Calculated properties

We ran r2SCAN+rVV10 on the reaction O-Si(OEt)3* + N2H4 → O-Si(OEt)2(NHNH2)* + EtOH (co-reactant's ligand exchange; following O-H* + Si(OEt)4 → O-Si(OEt)3* + EtOH; the grafted Si is bonded to one O of the surface) on α-cristobalite SiO2(101) surface with 4.9 single silanol groups/nm² (periodic cell with a 1.63 nm² cross section) and found that its energy of the slab's highest occupied state with respect to vacuum prior to reaction is -7.14 eV, its lowest unoccupied energy level of the starting slab with respect to vacuum is -1.09 eV and its change in outward electric dipole moment per cell on forming the activated complex from the unreacted surface is 0.71 e Å. We ran r2SCAN+rVV10 on the etch step (*Si)(*SiF)2SiF + H2O(g) → (*Si)(*SiF)2Si(OH) + HF(g) (H2O replacing F) on F/Si(110) at a coverage of one F on every top-layer Si atom (periodic slab with a lateral area of 1.25 nm²) (remark: its k-points omit Γ, so the gap may be too wide) and found that its energy of the highest occupied state of the initial slab, referenced to vacuum is -7.01 eV, its pre-reaction lowest unoccupied energy level of the slab with respect to vacuum is -5.02 eV and its position of the slab's highest occupied electronic level after the step and loss of any gaseous product (vacuum level set to zero) is -6.88 eV.